Calculated properties

## monoclinic calcium molybdenum nitride (CaMoN₃) (No. 12)
r²SCAN+rVV10 results
work of adhesion to Cu(001) (r2SCAN+rVV10): 1.48 J/m2
interface energy with Cu(001) (r2SCAN+rVV10): 1.58 J/m2
wetting ratio with the copper (001) surface calculated using r2SCAN with the rVV10 van der Waals correction: 0.36